First-principles data

Within r²SCAN+rVV10 on rescaled rev-vdW-DF2 geometries, Si-terminated TaSi$_2$(10$\bar{1}$2) with one Si atom in the surface plane replaced by Zn (remark: the same calculation in rev-vdW-DF2 missed its lab check on pure metals) is found to have a Zn-for-Si substitution energy vs. solid zinc and silicon of 1.27 eV and an E$_{segr}$ from a like site at 4.2 Å depth to this site (negative if exothermic) of 0.24 eV. Within HSE06-D3(BJ)//r²SCAN+rVV10, the etch step CF4(g) → CF3 (on 1 O) + F (on 1 Hf) (CF4 breaking its C-F bond) on a-HfO$_2$ surface, no adsorbates (lateral cell area of 1.19 nm²) (remark: not checked against measurements; one patch of a glass that a learned potential made) is found to have a forward activation barrier starting from the adsorbed reactant of 1.92 eV, an energy of the TS referenced to the separated reactants of 1.58 eV, a backward reaction barrier of 3.60 eV and an effective barrier, defined as the largest rise from any state to a later state of 1.92 eV. A Zn atom (neighbours O at 1.90, 1.96, 2.02 and 2.08 Å; nearest metal Ga at 2.93 Å; 3.48 Å from the defect) at interstitial H (charge +1; as a hydroxyl; nearest metals Zn at 2.3 Å, In at 2.6 Å, Ga at 2.7 Å, In at 2.7 Å and In at 2.9 Å) in a-InGaZnO (In:Ga:Zn = 4:1:1) was studied in r2SCAN (remark: not checked against measurements; a learned potential made the glass; includes a lasting rearrangement of the glass; without the cell's charged background, about 0.2 eV higher per unit of positive charge; with the core hole its sign may differ), where its Zn 1s XPS binding energy shift (initial-state approximation) referenced to the mean of all Zn sites in the defect-free film equals 0.52 eV and its change in the atom's initial-state Zn 1s binding energy on introducing the defect equals 0.61 eV. Ta$_5$Ga$_3$ (space group I4/mcm) (crystal structure from r2SCAN) was studied in r²SCAN+SOC, where its ρ₀λ product along a (constant mean free path approximation) equals 37.8 ×10⁻¹⁶ Ω m², its (ρ₀λ)_c, constant mean free path equals 14.6 ×10⁻¹⁶ Ω m² and its ρ·λ (constant-MFP model, with ρ taken as 3/Tr σ) equals 24.7 ×10⁻¹⁶ Ω m². Interstitial F next to interstitial F in 4H-SiC (space group P63mc) (4H polytype, charge 0, C1 symmetry, local vibrational mode: the 2nd highest of 2, in a phonon gap) was studied in r2SCAN (remark: its lab check passed, but had no case like this), where its harmonic wavenumber equals 644 cm-1. An O atom (bonded to 1 In and 2 Ga; 2.74 Å from the defect) at an O vacancy holding two H (charge 0; as two H on metals; the missing O was bonded to 1 Ga and 2 Zn; nearest metals Ga at 1.8 Å, Zn at 2.0 Å, Zn at 2.8 Å, In at 2.9 Å and Ga at 3.7 Å) in low-density a-InGaZnO$_4$ (ρ = 4.75 g/cm³) was studied in LAK on r²SCAN geometries (remark: such values missed their lab check; a learned potential made the glass), where its oxygen-17 quadrupolar coupling C_Q equals 4.42 MHz. the reaction CH3N* → CH3* + N* on Al-terminated θ-CuAl2(001) was studied in harmonic transition-state theory on RPBE//rev-vdW-DF2, where its log10(k$_f$/s⁻¹) at 200 °C equals -4.3, its log10(k$_f$/s⁻¹) at 300 °C equals -1.1, its log10(k$_f$/s⁻¹) at 400 °C equals 1.1 and its log10 of the backward rate constant in site⁻¹ s⁻¹ at 300 °C and unit coverages equals -4.4. Within r²SCAN on r²SCAN+rVV10 geometries, an O atom (bonded to N and Si of the surface) of reacted atomic O (turned into H2NO (with NH2 from the slab, on Si)) on β-Si3N4(0001) with 6.0 NH2 and 6.0 NH per nm² (coverage 0.67 per nm²) (remark: other products may be lower) is found to have a ground-state q$_{Bader}$(O) of -1.01 e, a final-state partial charge on O from Bader analysis, including the charge of the core hole of -0.57 e and a Bader electrons gained by the adsorbate upon core-hole creation (overestimates the charge transfer) of 0.56.